Computed values

Sr8PN2 (C2/m)
functional: r2SCAN+rVV10
ρλ along the worst axis: 202 ×10⁻¹⁶ Ω m²
current spin polarisation P: 50 %